Crystal & Symmetry & Method & Magnetization M [μB/atom] \\
\hline
Sr4Al6O12Te & I-43m & r²SCAN & 0.00 \\
Mn1 Mo2 Ti2 & R-3m & r²SCAN & 0.00 \\